Crystal; Symmetry; Theory; Remark; Result
Ba3CaSi8; R32; DFT-PBEsol; -; bulk modulus 60 GPa
MgYCu2; Fm-3m; SCAN; -; energy of formation -0.26 eV/atom
Cd2GeTe4; I-4; DFT-PBEsol; -; "shear modulus (Hill average) 15.72 GPa; Young's modulus (Hill average) 40.33 GPa; elastic constant C11 48.20 GPa; elastic constant C12 29.95 GPa; elastic constant C13 22.26 GPa"
Sc4In2CN; P-3m1; DFT-PBEsol; -; "density 5.207 g/cm³; mean distance to the nearest neighbour 2.466 Å; lattice constant a 3.274 Å; lattice constant c 14.96 Å; mean distance from the In site to its 12 nearest neighbours 3.218 Å"
MoNbCN; P21/m; PET-OMat-S (machine-learned potential); -; "shear modulus (Hill average) 127.3 GPa; Young's modulus (Hill average) 327.4 GPa; Poisson's ratio (Hill average) 0.286; longitudinal speed of sound in a polycrystal 7.193 km/s; transverse speed of sound in a polycrystal 3.937 km/s; elastic Debye temperature 590.1 K"
In2Ga5Sb4As3; Cm; HSEsol; -; calculated band gap 0.57 eV
Si3GeSn2; P3m1; DFT-HSE06; without LO-TO splitting; top optical phonon 468 cm-1
SrCa3TeS3; Amm2; DFT-HSE06; -; calculated band gap 2.61 eV